Simulation summary

Compound & System & Method & Remark & Result \\
\hline
Ir(CH2CHCH2)3* → Ir(CH2CHCH2)2(CH2CHCH)* + H* on Ir(111) precovered with 5.6 CO/nm² & surface cell area 1.61 nm² & rev-vdW-DF2 & this method missed its lab check on clean surfaces' barriers; the barrier may be too high, as the path starts above the reactants' lowest state; any barrier to entering the layer is left out & transition-state level on the energy profile, with the gas-phase reactant as zero -0.47 eV \\
reaction Rh(acac)3* → Rh(CH3C(O)CHC(CH2)O)(acac)2* + H* on Rh(111) precovered with 11.4 Al per nm² & 1.57 nm² cell, acac: acetylacetonate & RPBE//rev-vdW-DF2 & the layer has a lower arrangement that the search missed; the surface itself rearranges; the search may have missed a lower arrangement of the layer & transition-state level on the energy profile, with the gas-phase reactant as zero 0.67 eV; change in apparent activation energy relative to the clean surface, both measured from the gas phase -1.39 eV \\
reaction ScCp2Cl* → Sc(cyclo[CCHCHCHCH])CpCl* + H* on Al/Sc-terminated Al3Sc(111) precovered with 10.3 Sc per nm² & surface cell area 2.03 nm² & RPBE//rev-vdW-DF2 & the surface itself rearranges & transition-state level on the energy profile, with the gas-phase reactant as zero -0.78 eV \\
dissociation of adsorbed CH3CH(CH3)OH into adsorbed CH3CH(CH3)O and H on O-precovered Ru(0001) (9.8 O atoms per nm²) & surface cell area 1.02 nm² & r²SCAN+rVV10//rev-vdW-DF2 & the same calculation in rev-vdW-DF2 missed its lab check on clean surfaces' barriers; any barrier to entering the layer is left out & transition-state level on the energy profile, with the gas-phase reactant as zero -0.01 eV \\